DFT results

Crystal & Space group & System & Functional & Remark & Result \\
\hline
rhombohedral YOF & R-3m & Sc on Y's site & HSE & this charge state isn't settled & distance from the Sc atom to its nearest neighbour, O (charge +4) 1.97 Å; displacement of the Sc atom from the lattice site (charge +4) 0.56 Å; distance from the Sc atom to its nearest neighbour, O (charge +3) 2.05 Å; displacement of the Sc atom from the lattice site (charge +3) 0.51 Å; distance from the Sc atom to its nearest neighbour, O (charge +2) 2.04 Å; displacement of the Sc atom from the lattice site (charge +2) 0.40 Å \\
ferroelectric LiNbO3 & R3c & Sc on Nb's site & DD-RSH-CAM & this charge state isn't settled & distance from the Sc atom to its nearest neighbour, O (charge +4) 1.91 Å; displacement of the Sc atom from the lattice site (charge +4) 0.57 Å; distance from the Sc atom to its nearest neighbour, O (charge +2) 1.94 Å; displacement of the Sc atom from the lattice site (charge +2) 0.63 Å; distance from the Sc atom to its nearest neighbour, O (charge +1) 1.94 Å; displacement of the Sc atom from the lattice site (charge +1) 0.57 Å \\